[HSE06] (110)-oriented Sc₃AuAl₂ surface in P4/mmm, d_slab = 9.6 Å (remark: doubtful: it includes the strain energy of another functional's geometry): surface energy = 1.35 J/m2
[r2SCAN] SrIrCoSi2 in I-4m2, Mn substituting for Co, 1 in 5: lattice constant a = 4.042 Å, lattice constant c = 10.65 Å, mean distance from the doped site to its 4 nearest neighbours = 2.463 Å, change in volume per atom = 0.755 %
[HSE06] ScNiF₅ in C2/c, neutral fluorine self-interstitial (Fᵢ), 28-atom simulation cell (remark: not the ground state): computed gap between filled and empty levels = 0.272 eV, net spin moment of the cell = 9 μB, largest spin moment on one atom = 2.335 μB
[r2SCAN] PdAl₄Si in I4₁/amd, neutral aluminum-site vacancy (V_Al), 48-atom simulation cell, with respect to the elemental phases: formation energy = 1.12 eV
[r2SCAN] MnFeCu₄Ga₆ in I4/mmm: magnetic moment = 0.42 μB/atom
[r2SCAN] hexagonal lithium peroxide in P6₃/mmc, substitutional chromium on the lithium site (Cr_Li) (site 1 of 2), substituted fraction x = 1/36 (remark: doubtful): substitution energy = 1.47 eV
[PBEsol] WCr₄Al in F4̄3m, substitutional manganese on the chromium site (Mn_Cr), substituted fraction x = 1/16: substitution energy = -0.15 eV
[PBEsol] HfPdAs in P-62m, (10-10) surface, 23.0 Å film: surface energy = 1.75 J/m2
[mTASK] BaRu₂O₆ in P3̄1m, substitutional chlorine on the oxygen site (Cl_O), x_Cl = 16.7% (remark: doubtful: the average over energy may be far from the value at the Fermi level itself, and can even change the other way): density of states within about 0.4 eV of the Fermi level = 0.503 states/eV per atom
[r2SCAN] (100)-oriented Ba₂GaSnAs surface in P2₁/m, d_slab = 7.5 Å (remark: doubtful: the gap is so narrow that the bands may be crossed or inverted): computed band gap = 0.03 eV
[PBEsol] (110)-oriented PdNi₄ surface in I4/m, d_slab = 8.0 Å: magnetic moment = 0.61 μB/atom
[LDA] Mo3VS4Te4 in Imm2, neutral S vacancy (next to 2 Mo and 1 V), 24-atom cell: density of states within about 0.4 eV of the Fermi level = 0.289 states/eV per atom
[TASK] (010)-oriented Cd₂HgSSe₂ surface in Cmc2₁, d_slab = 7.4 Å: computed smallest direct gap = 2.109 eV
[PBEsol] Rb3NaRu2O8 in P-3m1, Cl substituting for O (2-fold site), 1 in 24: lattice constant a = 6.088 Å, lattice constant c = 8.011 Å, mean distance from the doped site to its nearest neighbour = 2.494 Å, change in volume per atom = 3.189 %
[r2SCAN] UTcC₂ in Pnma: formation energy = -0.29 eV/atom
[HISS] Fe₄RhPt in F4̄3m, neutral iron antisite on the rhodium site (Fe_Rh), 24-atom simulation cell (remark: doubtful: the cells may be in different spin or electronic states, so their differences needn't come from the stated change): density of states within about 0.4 eV of the Fermi level = 0.377 states/eV per atom, spin polarisation near the Fermi level = -43.82 %, net spin moment of the cell = 54.5 μB
[BLYP] gamma-molybdenum monocarbide, substitutional phosphorus on the carbon site (P_C), substituted fraction x = 1/18: density of states within about 0.4 eV of the Fermi level = 0.233 states/eV per atom
[HSE06] US₂O₉ in P1̄, substitutional phosphorus on the oxygen site (P_O) (site 1 of 9), substituted fraction x = 1/18 (remark: doubtful: it includes the strain energy of another functional's geometry): substitution energy = 5.29 eV
[rev-vdW-DF2] HfSeTe in P2₁/m: density of states within about 0.2 eV of the Fermi level = 0.149 states/eV per atom
[r2SCAN+D3(BJ)] VNCl₄ in P1̄, substitutional oxygen on the nitrogen site (O_N), substituted fraction x = 1/6: computed widest gap near the Fermi level = 0.930 eV, computed gap between filled and empty levels = 0.930 eV
[HSE06] ringwoodite (magnesium orthosilicate): computed widest gap near the Fermi level = 7.001 eV, computed gap between filled and empty levels = 7.001 eV [experiment: Mg2SiO4 (forsterite, Pnma): band gap 8.7 eV (300 K, normal-incidence specular reflectance)]
[PBEsol] TiGa₂, (001)-oriented slab, around 12 Å in thickness: work function = 4.12 eV
[PBEsol] (001)-oriented YCu₄P₂ surface in P4₂/mnm, d_slab = 5.6 Å: surface energy = 1.47 J/m2
[HISS] Ga4AlAsSb4 in Cm, (010) surface, 4.3 Å film: electron affinity = 3.64 eV